[r2SCAN+rVV10] GaS (R3m, No. 160), T = 300 K: cutoff frequency for 50% of the phonon heat transport = 72 cm^-1, cutoff frequency for 90% of the phonon heat transport = 133 cm^-1
[r2SCAN+U] IrCrFeO6 (P-31c, No. 163), T = 300 K: cutoff frequency for 50% of the phonon heat transport = 74 cm^-1, cutoff frequency for 90% of the phonon heat transport = 186 cm^-1
[DFT (r2SCAN)] PdZnCuO4 (Imma, No. 74), T = 600 K: cutoff frequency for 50% of the phonon heat transport = 62 cm^-1, cutoff frequency for 90% of the phonon heat transport = 181 cm^-1
[DFT (r2SCAN)] CsK2ScP2O8 (P-3m1, No. 164), T = 300 K: cutoff frequency for 50% of the phonon heat transport = 88 cm^-1, cutoff frequency for 90% of the phonon heat transport = 346 cm^-1
[r2SCAN+rVV10] CdGa4Sb4S (R3m), at 300 K: cutoff frequency for 50% of the phonon heat transport = 36 cm^-1, cutoff frequency for 90% of the phonon heat transport = 83 cm^-1
[r2SCAN+U] CuNi2(PO4)2 (P21/c), at 600 K: cutoff frequency for 50% of the phonon heat transport = 70 cm^-1, cutoff frequency for 90% of the phonon heat transport = 173 cm^-1
[DFT (r2SCAN)] tetragonal Nb5Ge3, T = 300 K: cutoff frequency for 50% of the phonon heat transport = 88 cm^-1, cutoff frequency for 90% of the phonon heat transport = 190 cm^-1
[DFT (r2SCAN)] Sr3Ga3Ge2NbO14 (P321, No. 150), T = 300 K: cutoff frequency for 50% of the phonon heat transport = 52 cm^-1, cutoff frequency for 90% of the phonon heat transport = 230 cm^-1